Simulation summary

[HSE06 ΔSCF on r2SCAN geometries] 4H-SiC, F_i–B_Si pair, 4H polytype, charge 0, on the Si site with 4 C at 1.89 to 1.90 Å, atom: C with 1 F at 1.49 Å and 3 Si at 1.86 to 1.89 Å, 1.5 Å from the defect (remark: such values missed their lab check): core-level C 1s binding-energy shift (relative to the same site in the perfect crystal) = 2.20 eV, core-level C 1s binding-energy shift (relative to the mean over C's sites in the perfect crystal) = 2.17 eV
[r2SCAN+rVV10] monoclinic P21/c HfO2 co-doped with Al (3.12%) and V (3.12%) on the cation sublattice, 0 GPa, Hf30AlVO64 quasirandom supercell, single configuration (remark: not checked against measurements): calculated band gap (counting any defect levels) = 1.9 eV
[LAK] N on O's site in a stack of amorphous SiO2 between Ru(0001) electrodes with 1.1 more O per nm², interface #1, 1.2 Å from the electrode's outermost atomic layer, first shell of 1 Ru and 1 Si, 10.5×10¹³/cm² (remark: one site in one model; the defect moves or rebonds away from this site; not checked against measurements): formation energy at the electrode's Fermi level (against N2 molecules and O2 molecules) = 2.17 eV
[r2SCAN+rVV10 on rescaled PBEsol geometries] WSi2, [001] step on the (110) surface, C11b structure, unreconstructed, one layer high, from the vicinal (530) surface with terraces 9.1 Å wide (remark: this method missed its lab check): step formation energy per period = 1119 meV, step formation energy per length = 143.5 meV/Å
[transition-state theory on HSE06-D3(BJ)//r2SCAN+rVV10] amorphous Si3N4 with 4.3 NH2 and 4.3 NH per nm², RuO4 adsorbed on a full inhibitor layer of methanesulfonic acid (bound by MeSO3H + NH2* → CH3SO3* + NH3; 3.4 per nm²), less one molecule per cell,, 1.16 nm² cell (remark: not checked against measurements; one patch of a glass that a learned potential made; the slab has a lower form; with estimated vibrations): Arrhenius activation energy of molecular desorption (250 °C) = 0.55 eV, log10 of the rate constant of molecular desorption in s⁻¹ (150 °C) = 8.8, log10 of the rate constant of molecular desorption in s⁻¹ (250 °C) = 10.1, log10 of the rate constant of molecular desorption in s⁻¹ (350 °C) = 10.9
[RPBE] Ti substituting for Si at the (110) twin boundary in MnP-type NiSi, 1.47 solute atoms per nm² (remark: not checked against measurements): segregation energy from the same sort of site in bulk NiSi (negative if bound) (most stable site) = -0.91 eV
[r²SCAN] ZnO, H_i–N_O pair, charge state 0, Cs symmetry: distance H···O (to the nearest acceptor that the defect's H faces) = 2.32 Å, bond length N-H (at the defect) = 1.028 Å, net spin moment = 0 μB
[HSE06 on r2SCAN geometries] a-InGaZnO4, Ga atom (bonded to 4 O; 3.27 Å from the defect) at an O vacancy (charge 0; the missing O was bonded to 1 Ga and 2 Zn; nearest metals Zn at 1.6 Å, Ga at 1.7 Å, Zn at 1.8 Å, Zn at 2.7 Å and Zn at 3.3 Å) (remark: such values missed their lab check; a learned potential made the glass): quadrupole coupling C_Q of ⁷¹Ga = -24.1 MHz
[r2SCAN-D4//ωB97X-D3(BJ)] reaction CF3CF=CHF(g) + e⁻ → CF3CFCF(g) + H⁺(g) + 2e⁻, parent molecule: (Z)-1,2,3,3,3-pentafluoropropene: thermochemical threshold energy at 0 K = 18.32 eV
[ωB97M-V//ωB97X-D3(BJ)] electron-impact cracking of NbF4Cl gas to NbF4⁺ + Cl + 2e⁻ (remark: not checked against measurements): thermochemical threshold energy at 0 K = 11.78 eV
[scalar-relativistic ωB97M-V] pair of neutral O and Y atoms in vacuum, lowest-energy state found, classical scattering from the repulsive branch, as a function of c.m. collision energy (remark: not checked against measurements): momentum-transfer cross section (at 100 eV) = 2.58 Å², momentum-transfer cross section (at 300 eV) = 1.60 Å², momentum-transfer cross section (at 1000 eV) = 0.780 Å², momentum-transfer cross section (at 3000 eV) = 0.347 Å²
[ωB97M-V/SMD//B3LYP-D4] HF attack on a Si(NH2)3-NHSi(CH3)3 cluster representing SiCN with Si–N bond rupture in aqueous medium, with 3 extra explicit water molecules and 1 M etchant, via an associative route (remark: this method missed its lab check): Gibbs energy of the reactant complex relative to the separated reactants (25 °C) = -5.9 kJ/mol, Gibbs energy of the first transition state relative to the separated reactants (Si-F forms, 25 °C) = 6.3 kJ/mol, Gibbs energy of the first intermediate relative to the separated reactants (adduct, 25 °C) = -47.3 kJ/mol, Gibbs energy of the second intermediate relative to the separated reactants (adduct, 25 °C) = -8.7 kJ/mol, Gibbs energy of the third transition state relative to the separated reactants (H transfer, 25 °C) = 7.5 kJ/mol, Gibbs energy of the third intermediate relative to the separated reactants (adduct, 25 °C) = -17.9 kJ/mol